Computed values

Formula & Symmetry & System & Functional & Result \\
\hline
VTaTiC3 & P3m1 & - & LDA (VWN) & N(E$_{F}$) 0.335 states/eV per atom \\
Al$_{3}$P$_{2}$As & P3m1 & (0001)-plane biaxial strain: -3.6% & PET-OMAD-S (machine-learned potential) & E$_{strain}$ 30.36 meV per atom; average in-plane normal stress (+ tensile, − compressive) -6.624 GPa \\